Simulation summary

At the DFT-HSE06 level, interstitial B in ZnInGaO4 (R3m) (ordered model, charge +3) shows an on-site spring constant k_min of boron in the most compliant direction of 15.2 eV/Å², a B self-force constant in the principal direction of intermediate stiffness of 46.5 eV/Å² and an on-site force constant of B along the stiffest direction of 50.0 eV/Å².